DFT results

Crystal, Symmetry, Theory, Result, experiment
rhombohedral Li2Pd2Be7B, R3m, r2SCAN, volumetric mass density 4.55 g/cm^3; energy above the lowest-energy combination of other phases 25 meV per atom; crystal binding energy relative to isolated atoms 3.97 eV/atom; total DOS at the Fermi energy 0.15 per eV per atom, -
cubic Ta9Ru7, Pm-3m, r2SCAN, volumetric mass density 15.20 g/cm^3; energy above the lowest-energy combination of other phases 57 meV per atom; crystal binding energy relative to isolated atoms 7.57 eV/atom; total DOS at the Fermi energy 0.87 per eV per atom, -
rhombohedral In2SbTe, R-3m, r2SCAN, volumetric mass density 6.85 g/cm^3; energy above the lowest-energy combination of other phases 115 meV per atom; crystal binding energy relative to isolated atoms 2.65 eV/atom; total DOS at the Fermi energy 0.24 per eV per atom, -
rhombohedral ordered WSe1.5S0.5, R3m, r2SCAN+rVV10, volumetric mass density 8.80 g/cm^3; energy above the lowest-energy combination of other phases 12 meV per atom; crystal binding energy relative to isolated atoms 5.34 eV/atom, -
rhombohedral AlSi3C3N, R3m, r2SCAN+rVV10, volumetric mass density 3.24 g/cm^3; energy above the lowest-energy combination of other phases 34 meV per atom; crystal binding energy relative to isolated atoms 6.39 eV/atom, -
cubic trisodium phosphide, Fm-3m, r2SCAN, volumetric mass density 1.99 g/cm^3; energy above the lowest-energy combination of other phases 52 meV per atom, "Na3P (Na3As type, P63/mmc): density = 1.74 g/cm³ (298 K)"
monoclinic Li2Sr2Ca2Ge2Te4Se3, Cm, r2SCAN+rVV10, volumetric mass density 4.68 g/cm^3; energy above the lowest-energy combination of other phases 58 meV per atom; crystal binding energy relative to isolated atoms 3.93 eV/atom, -
trigonal Sc2Mg6N, P-3m1, r2SCAN, volumetric mass density 2.25 g/cm^3; energy above the lowest-energy combination of other phases 13 meV per atom; crystal binding energy relative to isolated atoms 3.06 eV/atom; total DOS at the Fermi energy 0.43 per eV per atom, -
trigonal CrTiTaO6, P312, r2SCAN, volumetric mass density 6.70 g/cm^3; energy above the lowest-energy combination of other phases 27 meV per atom; crystal binding energy relative to isolated atoms 6.66 eV/atom, -
monoclinic SiPN3, Cc, r2SCAN, volumetric mass density 2.99 g/cm^3; crystal binding energy relative to isolated atoms 5.30 eV/atom, -
tetragonal HgZnGeS4, I-4, r2SCAN+rVV10, volumetric mass density 5.04 g/cm^3; crystal binding energy relative to isolated atoms 3.18 eV/atom, -
monoclinic KInSb3P, P21/m, r2SCAN, volumetric mass density 4.61 g/cm^3; energy above the lowest-energy combination of other phases 53 meV per atom; crystal binding energy relative to isolated atoms 2.67 eV/atom, -
tetragonal Fe5Al2Si6, I-4, r2SCAN, volumetric mass density 5.35 g/cm^3; crystal binding energy relative to isolated atoms 4.67 eV/atom, -
trigonal Li2Pt3Ge, P-3m1, r2SCAN, volumetric mass density 14.04 g/cm^3; energy above the lowest-energy combination of other phases 30 meV per atom; crystal binding energy relative to isolated atoms 4.63 eV/atom; total DOS at the Fermi energy 0.54 per eV per atom, -
AgNiCoO4, Pnma, r2SCAN, volumetric mass density 6.83 g/cm^3; energy above the lowest-energy combination of other phases 89 meV per atom; crystal binding energy relative to isolated atoms 4.25 eV/atom, -
orthorhombic Ti4AlSiN2, Pmmn, r2SCAN, volumetric mass density 4.53 g/cm^3; energy above the lowest-energy combination of other phases 48 meV per atom; crystal binding energy relative to isolated atoms 5.87 eV/atom; total DOS at the Fermi energy 0.38 per eV per atom, -
rhombohedral La6BiO12, R-3, r2SCAN, volumetric mass density 6.51 g/cm^3; energy above the lowest-energy combination of other phases 36 meV per atom; crystal binding energy relative to isolated atoms 6.28 eV/atom; total DOS at the Fermi energy 0.51 per eV per atom, -
monoclinic Zn4Sn3TaN8, Cm, r2SCAN, volumetric mass density 6.99 g/cm^3; energy above the lowest-energy combination of other phases 82 meV per atom; crystal binding energy relative to isolated atoms 4.09 eV/atom; total DOS at the Fermi energy 0.15 per eV per atom, -
ZrMo6S8, P-1, r2SCAN, volumetric mass density 5.34 g/cm^3; energy above the lowest-energy combination of other phases -36 meV per atom; crystal binding energy relative to isolated atoms 5.19 eV/atom, -
orthorhombic trifluorosulfonium tetrafluoroborate, P212121, r2SCAN+rVV10, volumetric mass density 2.24 g/cm^3; energy above the lowest-energy combination of other phases 23 meV per atom; crystal binding energy relative to isolated atoms 4.06 eV/atom, -
monoclinic trititanium pentaoxide, Cc, r2SCAN+U, volumetric mass density 4.25 g/cm^3; energy above the lowest-energy combination of other phases -8 meV per atom, Ti3O5 (C2/m): density = 4.24 g/cm³ (298 K)
orthorhombic TbAlB4, Pbam, r2SCAN, volumetric mass density 6.19 g/cm^3; energy above the lowest-energy combination of other phases 15 meV per atom; total DOS at the Fermi energy 0.09 per eV per atom, -
rhombohedral MgHfS3, R3c, r2SCAN, volumetric mass density 4.79 g/cm^3; energy above the lowest-energy combination of other phases 65 meV per atom; crystal binding energy relative to isolated atoms 5.08 eV/atom, -
rhombohedral GaGe2As, R3m, r2SCAN+rVV10, volumetric mass density 5.32 g/cm^3; energy above the lowest-energy combination of other phases 25 meV per atom; crystal binding energy relative to isolated atoms 3.75 eV/atom, -
rhombohedral Ca2SnGeO6, R3, r2SCAN, volumetric mass density 4.90 g/cm^3; energy above the lowest-energy combination of other phases 67 meV per atom; crystal binding energy relative to isolated atoms 5.29 eV/atom, -
triclinic Na2SbAsSeS3, P1, r2SCAN+rVV10, volumetric mass density 3.55 g/cm^3; energy above the lowest-energy combination of other phases 13 meV per atom; crystal binding energy relative to isolated atoms 3.25 eV/atom, -
BeWO(PO4)2, P2/c, r2SCAN, volumetric mass density 4.40 g/cm^3; energy above the lowest-energy combination of other phases 45 meV per atom; crystal binding energy relative to isolated atoms 5.79 eV/atom, -
monoclinic Cu3AgP8, Pc, r2SCAN, volumetric mass density 4.50 g/cm^3; energy above the lowest-energy combination of other phases 28 meV per atom; crystal binding energy relative to isolated atoms 3.60 eV/atom, -
V4P3S, Pmm2, r2SCAN, volumetric mass density 4.82 g/cm^3; crystal binding energy relative to isolated atoms 4.95 eV/atom; total DOS at the Fermi energy 0.288 per eV per atom, -
BaMn2As2, I4/mmm, r2SCAN, volumetric mass density 5.64 g/cm^3; energy above the lowest-energy combination of other phases -183 meV per atom; crystal binding energy relative to isolated atoms 3.84 eV/atom, -
rhombohedral Mg3AlN3, R3m, r2SCAN, volumetric mass density 2.85 g/cm^3; energy above the lowest-energy combination of other phases 71 meV per atom; crystal binding energy relative to isolated atoms 4.35 eV/atom, Mg3AlN3 (hexagonal): density = 2.8 g/cm³
monoclinic Mo3C2, C2/m, r2SCAN, volumetric mass density 8.95 g/cm^3; energy above the lowest-energy combination of other phases 106 meV per atom; crystal binding energy relative to isolated atoms 6.46 eV/atom; total DOS at the Fermi energy 0.55 per eV per atom, -